DFT results

Mg4N2BrI in No. 166 / DFT-PBEsol / volume 16.2 Å³ per atom